compound & symmetry & system & functional & remark & total arsenic spin population [electrons] & total gallium spin population [electrons] & total platinum spin population [electrons] \\
\hline
zinc-blende GaAs & F-43m & Pt on Ga's site, charge +1, spin 1, about Cs symmetry & DFT-HSE06 & the ground state is unsure; sensitive to the k-mesh & 1.08 & 0.31 & 0.61 \\